Computed values

Q: What does PBEsol give for CaFe2As2 [I4/mmm] (on the lattice of BaFe2As2)?
A: The electronic density of states near the Fermi level (within about 0.2 eV) is 0.873 states/eV per atom, the spin polarization P close to the Fermi level is -32.72 % and the largest atomic spin magnetic moment is 2.622 μ_B.
In the lab, unstrained CaFe2As2 (I4/mmm) shows an ordered moment of 0.8 μB (for Fe).

Q: What does PBE give for tetragonal Pd₅Ti₃ [P4/mmm, #123]?
A: The electronic density of states near the Fermi level (within about 0.2 eV) is 0.675 states/eV per atom.

Task: estimate the PBE result for tetragonal Ti₃BaO₆ [P4/mmm, #123].
Answer: electronic density of states near the Fermi level (within about 0.2 eV) 0.364 states/eV per atom, spin polarization P close to the Fermi level 55.83 % and largest atomic spin magnetic moment 1.465 μ_B

Task: estimate the PBE result for monoclinic Al₄CaSrSi₄ [P2/m, #10] ((001)-plane biaxial strain: -1%) (remark: doubtful).
Answer: electronic density of states near the Fermi level (within about 0.2 eV) 0.101 states/eV per atom

Q: What does r2SCAN give for trigonal Sn₄CuAg₃ [P3̄m1, #164]?
A: The electronic density of states near the Fermi level (within about 0.2 eV) is 0.367 states/eV per atom.

Q: What does PBEsol give for NiAs-type MoN [P6₃/mmc, #194] (biaxially strained by +2.25% in the (112̄0) plane, cell otherwise fixed)?
A: The electronic density of states near the Fermi level (within about 0.2 eV) is 0.507 states/eV per atom, the mean Fermi velocity ⟨vF⟩ is 6.568 10⁵ m/s, the elastic strain energy is 27.66 meV atom⁻¹ and the mean in-plane normal stress in the tension-positive convention is 19.35 GPa.

Q: What does MS2 give for a sheet of CuO (on the lattice of SnO)?
A: The electronic density of states near the Fermi level (within about 0.2 eV) is 0.407 states/eV per atom.

Task: estimate the PBEsol result for Ni3Cu3Sn2 [P-6m2] (+1.5% shear strain between [11-20] and [1-100]).
Answer: electronic density of states near the Fermi level (within about 0.2 eV) 0.519 states/eV per atom, elastic strain energy 0.432 meV atom⁻¹ and stress in shear 0.708 GPa

Q: What does PBE+D3(BJ) give for InVTe4 [P2/m] (+2.25% biaxial strain in the (001) plane)?
A: The electronic density of states near the Fermi level (within about 0.2 eV) is 0.756 states/eV per atom, the spin polarization P close to the Fermi level is 19.66 %, the largest atomic spin magnetic moment is 0.999 μ_B, the elastic strain energy is 4.307 meV atom⁻¹ and the mean in-plane normal stress in the tension-positive convention is 1.173 GPa.

Task: estimate the vdW-DF-cx result for hexagonal BiScInI [P6̄m2, #187].
Answer: electronic density of states near the Fermi level (within about 0.2 eV) 0.615 states/eV per atom

Task: estimate the r2SCAN result for PbCu2 [I4/mmm] (on the lattice of MgCu2).
Answer: electronic density of states near the Fermi level (within about 0.2 eV) 0.363 states/eV per atom and mean Fermi velocity ⟨vF⟩ 9.377 10⁵ m/s

Task: estimate the LDA result for hexagonal PdCoGe [P6̄2m, #189] (keeping the IrPdGe lattice).
Answer: electronic density of states near the Fermi level (within about 0.2 eV) 1.160 states/eV per atom, spin polarization P close to the Fermi level -57.50 % and largest atomic spin magnetic moment 0.809 μ_B

Task: estimate the LDA result for TiPt [Pm-3m] (on the lattice of HfPt).
Answer: electronic density of states near the Fermi level (within about 0.2 eV) 1.544 states/eV per atom and mean Fermi velocity ⟨vF⟩ 3.603 10⁵ m/s

Task: estimate the PBEsol result for orthorhombic ZrHfGe₂N₄ [Pmm2, #25] (remark: doubtful).
Answer: electronic density of states near the Fermi level (within about 0.2 eV) 0.287 states/eV per atom

Task: estimate the LDA result for NaZn2Ge2 [I4/mmm] (+2% uniaxial strain along [001], other dimensions held).
Answer: electronic density of states near the Fermi level (within about 0.2 eV) 0.184 states/eV per atom, elastic strain energy 2.829 meV atom⁻¹ and stress along the uniaxial loading direction (positive for tension) 2.777 GPa

Q: What does LDA give for trigonal MoTaS₃Se [P3m1, #156]?
A: The electronic density of states near the Fermi level (within about 0.2 eV) is 0.414 states/eV per atom.

Q: What does rVV10 give for trigonal InZr₂S₃ [P3̄m1, #164]?
A: The electronic density of states near the Fermi level (within about 0.2 eV) is 0.483 states/eV per atom.

Q: What does PBEsol give for L1₀-ordered AuAg?
A: The electronic density of states near the Fermi level (within about 0.2 eV) is 0.280 states/eV per atom and the mean Fermi velocity ⟨vF⟩ is 12.33 10⁵ m/s.

Task: estimate the r2SCAN result for trigonal Nb₂HfCN₂ [P3m1, #156] ((0001)-plane biaxial strain: +1.5%).
Answer: electronic density of states near the Fermi level (within about 0.2 eV) 0.383 states/eV per atom

Task: estimate the TPSS result for tetragonal InCuO₂ [P4mm, #99] (at 16 GPa).
Answer: electronic density of states near the Fermi level (within about 0.2 eV) 0.255 states/eV per atom and mean Fermi velocity ⟨vF⟩ 6.330 10⁵ m/s

Task: estimate the SCAN result for trigonal GaSb₂BBi₄ [P3m1, #156].
Answer: electronic density of states near the Fermi level (within about 0.2 eV) 0.289 states/eV per atom

Q: What does PBEsol give for an atomically thin sheet of TiSe₂ (biaxially strained in plane by +2%) (remark: doubtful)?
A: The electronic density of states near the Fermi level (within about 0.2 eV) is 0.267 states/eV per atom.

Q: What does PBEsol give for an atomically thin sheet of MoNbS₃Se (uniaxially strained by +0.75% along a shortest lattice vector)?
A: The electronic density of states near the Fermi level (within about 0.2 eV) is 0.461 states/eV per atom.

Task: estimate the rev-vdW-DF2 result for trigonal W₂NbS₆ [P3̄m1, #164] (at 3 GPa).
Answer: electronic density of states near the Fermi level (within about 0.2 eV) 0.454 states/eV per atom